Ni2Al5 (space group I4/mmm, #139), [110] axis strained by +2.4%, remaining dimensions unchanged by DFT (PBE) (remark: doubtful) => energy relative to the unstrained cell 4.162 meV/atom
Ga2AlAs3 (space group P3m1, #156), (0001) in-plane biaxial strain of -1.2% by GFN1-xTB (tight binding) => energy relative to the unstrained cell 2.833 meV/atom, mean in-plane stress, positive in tension -1.672 GPa
SnMgGe2N4 (space group Cm, #8), (001) in-plane biaxial strain of +2.4% by PET-MAD-S 1.6+D3(BJ) (machine-learned potential) => energy relative to the unstrained cell 9.883 meV/atom, mean in-plane stress, positive in tension 4.896 GPa
Bi2Se3, atomically thin sheet, in-plane strain: +2%, biaxial by PET-MAD-S 1.6 (machine-learned potential) => energy relative to the unstrained cell 5.354 meV/atom, mean in-plane stress, positive in tension 1.360 N/m
Sr2TiSnO6 (space group Fm-3m, #225), (001) in-plane biaxial strain of +2% by rigid-ion Morse (force field) => energy relative to the unstrained cell 8.413 meV/atom, mean in-plane stress, positive in tension 5.097 GPa
WSiC2 (space group P6_3mc, #186), under uniaxial strain of -3% in the [0001] direction by MACE-MPA-0 (machine-learned potential) => energy relative to the unstrained cell 4.840 meV/atom, uniaxial stress, positive in tension -4.200 GPa
FePtNi2 (space group Pmmm), +1.6% biaxial strain in the (001) plane, other dimensions held by DFT (PBEsol) (remark: doubtful) => energy relative to the unstrained cell 9.300 meV/atom
PbCdSSe (space group P6_3mc, #186), under uniaxial strain of -1.5% in the [0001] direction by PET-OMat-S (machine-learned potential) => energy relative to the unstrained cell 1.192 meV/atom, uniaxial stress, positive in tension -0.855 GPa
Hf5ZrN6 (space group P-6m2), -3% biaxial strain in the (0001) plane, other dimensions held by r2SCAN meta-GGA (remark: doubtful) => energy relative to the unstrained cell 50.84 meV/atom
PbBi (space group P4/mmm, #123), (110) biaxial strain, ε_∥ = -3%, ε_⊥ = 0 by DFT (PBEsol) (remark: doubtful) => energy relative to the unstrained cell 20.47 meV/atom
NbO2 (space group I4_1/a, #88), [001] axis strained by -2.4%, remaining dimensions unchanged by r2SCAN meta-GGA => energy relative to the unstrained cell 9.388 meV/atom, uniaxial stress, positive in tension -10.47 GPa
beta-FeB (space group Pnma, #62), (001) in-plane biaxial strain of -1% by PET-OMat-S (machine-learned potential) => energy relative to the unstrained cell 2.245 meV/atom, mean in-plane stress, positive in tension -4.580 GPa
NaIO2F2 (space group Cmcm), +2.4% biaxial strain in the (010) plane, other dimensions held by PET-MAD-S 1.6 (machine-learned potential) => energy relative to the unstrained cell 4.740 meV/atom, mean in-plane stress, positive in tension 1.882 GPa
rutile TiO2 (space group P4_2/mnm, #136), under uniaxial strain of +2% in the [001] direction by r2SCAN meta-GGA => energy relative to the unstrained cell 4.892 meV/atom, uniaxial stress, positive in tension 7.619 GPa
In2Al3N5 (space group R-3m, #166), (0001) biaxial strain, ε_∥ = +2.4%, ε_⊥ = 0 by PET-OMAD-S (machine-learned potential) => energy relative to the unstrained cell 19.74 meV/atom, mean in-plane stress, positive in tension 12.47 GPa
Al (space group Fm-3m, #225), (110) in-plane biaxial strain of -2.4% by r2SCAN meta-GGA (remark: doubtful: it includes the strain energy of another functional's geometry) => energy relative to the unstrained cell 5.409 meV/atom